Calculated properties

LAK on r2SCAN geometries gives a Zn atom (neighbours O at 1.96, 1.98 and 2.03 Å; nearest metal Ga at 2.77 Å; 1.81 Å from the defect) at an O vacancy (charge +1; the missing O was bonded to 1 Ga and 2 Zn; nearest metals Ga at 1.5 Å, Zn at 1.8 Å, Zn at 2.1 Å, Zn at 3.4 Å and Ga at 3.6 Å) in InGaZnO4 in a low-density amorphous state at 5.24 g/cm³ (remark: a learned potential made the glass; this form is never the stable one in HSE06) a N_s↑ − N_s↓ in the atom's PAW sphere of 0.074 electrons, an on-site p spin magnetisation within the PAW radius of 0.056 electrons and a l = 2 spin population in the atom's PAW augmentation sphere of 0.001 electrons.

HSE06 on r2SCAN geometries gives an O atom (neighbours Ga at 1.81 Å (which has 3 O), Zn at 1.88 Å (4 O), Zn at 1.93 Å (5 O); 2.7 Å from the defect) at an O vacancy holding one H (charge 0; as H on metal; the missing O was bonded to 2 Ga and 1 Zn; nearest metals Zn at 1.8 Å, Ga at 1.9 Å, Zn at 2.5 Å, Ga at 2.8 Å and Ga at 3.3 Å) in a-GaZnO (Ga:Zn = 1:1) (remark: a learned potential made the glass; this form is never the stable one in HSE06) a N_s↑ − N_s↓ in the atom's PAW sphere of 0.006 electrons and an on-site p spin magnetisation within the PAW radius of 0.052 electrons.

DFT-r2SCAN gives a Zn atom (neighbours O at 1.95, 1.98, 2.04 and 2.05 Å; nearest metal Zn at 2.91 Å; 2.74 Å from the defect) at interstitial H (charge 0; as H on metal; nearest metals Zn at 1.8 Å, Zn at 2.4 Å, Zn at 2.4 Å, Zn at 2.7 Å and Zn at 3.1 Å) in amorphous indium gallium zinc oxide with an atomic ratio of In:Ga:Zn = 1:1:2 (remark: a learned potential made the glass; this form is never the stable one in HSE06) a N_s↑ − N_s↓ in the atom's PAW sphere of -0.002 electrons, an on-site p spin magnetisation within the PAW radius of -0.002 electrons and a l = 2 spin population in the atom's PAW augmentation sphere of 0.001 electrons.

LAK on r2SCAN geometries predicts that an In atom (neighbours O at 2.04, 2.07, 2.10, 2.12 and 2.23 Å; nearest metal In at 3.19 Å; 2.45 Å from the defect) at an O vacancy (charge +1; the missing O was bonded to 3 In and 1 Zn; nearest metals In at 2.0 Å, In at 2.3 Å, Zn at 2.4 Å, In at 2.4 Å and Zn at 3.2 Å) in amorphous indium gallium zinc oxide with an atomic ratio of In:Ga:Zn = 4:1:1 (remark: a learned potential made the glass; it may ionize in a larger cell; this form is never the stable one in HSE06) has a N_s↑ − N_s↓ in the atom's PAW sphere of 0.002 electrons, an on-site p spin magnetisation within the PAW radius of -0.002 electrons and a l = 2 spin population in the atom's PAW augmentation sphere of 0.000 electrons.

LAK on r2SCAN geometries predicts that an In atom (neighbours O at 2.08, 2.08, 2.09, 2.20 and 2.21 Å; nearest metal Zn at 3.02 Å; 4.16 Å from the defect) at an O vacancy (charge +1; the missing O was bonded to 2 Ga and 1 Zn; nearest metals Ga at 1.8 Å, Ga at 1.9 Å, Zn at 2.1 Å, Ga at 3.2 Å and In at 3.5 Å) in amorphous indium gallium zinc oxide with an atomic ratio of In:Ga:Zn = 10:1:1 (remark: a learned potential made the glass; it may ionize in a larger cell; this form is never the stable one in HSE06) has a N_s↑ − N_s↓ in the atom's PAW sphere of 0.005 electrons, an on-site p spin magnetisation within the PAW radius of 0.004 electrons and a l = 2 spin population in the atom's PAW augmentation sphere of 0.001 electrons.

LAK on r2SCAN geometries gives a Ga atom (neighbours O at 1.83, 1.86, 1.88 and 1.89 Å; nearest metal Ga at 2.85 Å; 1.79 Å from the defect) at an O vacancy (charge +1; the missing O was bonded to 3 Ga; nearest metals Ga at 1.8 Å, Ga at 1.8 Å, Ga at 1.9 Å, Ga at 3.4 Å and Ga at 3.5 Å) in Ga2O3 in the amorphous phase (remark: a learned potential made the glass; this form is never the stable one in HSE06) a N_s↑ − N_s↓ in the atom's PAW sphere of 0.000 electrons, an on-site p spin magnetisation within the PAW radius of 0.002 electrons and a l = 2 spin population in the atom's PAW augmentation sphere of 0.006 electrons.

LAK on r2SCAN geometries predicts that an H atom (neighbours Zn at 1.68 Å (which has 4 O), In at 1.82 Å (5 O); nearest O at 2.45 and 2.65 Å) at an O vacancy holding one H (charge 0; as H on metal; the missing O was bonded to 1 In, 1 Ga and 1 Zn; nearest metals In at 2.0 Å, Zn at 2.1 Å, Ga at 2.5 Å, Ga at 3.2 Å and Zn at 3.5 Å) in amorphous In-Ga-Zn oxide (In:Ga:Zn = 1:2:1) (remark: a learned potential made the glass; this form is never the stable one in HSE06) has a N_s↑ − N_s↓ in the atom's PAW sphere of 0.002 electrons.

LAK on r2SCAN geometries predicts that an In atom (neighbours O at 2.05, 2.14, 2.18, 2.18, 2.25 and 2.51 Å; nearest metal Ga at 2.93 Å; 5.22 Å from the defect) at an O vacancy holding one H (charge 0; as H on metal; the missing O was bonded to 3 Ga; nearest metals Ga at 1.9 Å, Ga at 1.9 Å, Ga at 2.0 Å, Ga at 3.3 Å and Ga at 3.3 Å) in amorphous indium gallium zinc oxide with an atomic ratio of In:Ga:Zn = 1:3:2 (remark: a learned potential made the glass; it may ionize in a larger cell; this form is never the stable one in HSE06) has a N_s↑ − N_s↓ in the atom's PAW sphere of 0.009 electrons, an on-site p spin magnetisation within the PAW radius of 0.003 electrons and a l = 2 spin population in the atom's PAW augmentation sphere of 0.001 electrons.